PET-OMAD-S (machine-learned potential) predicts that HfPd3Te2Se6 (P1) has a formation enthalpy of -0.49 eV atom⁻¹.
r²SCAN gives rhombohedral La1 Rb1 Se2 (R$\bar{3}$m) a compression modulus of 34 GPa.
r2SCAN+rVV10 predicts that SnGe3O6 (R3) (remark: doubtful: two programs disagree under rev-vdW-DF2) has an orientationally averaged effective hole mass (harmonic average) of 0.826 m_0.
r²SCAN gives V2Re7 (P-3m1) a formation enthalpy of -0.09 eV atom⁻¹.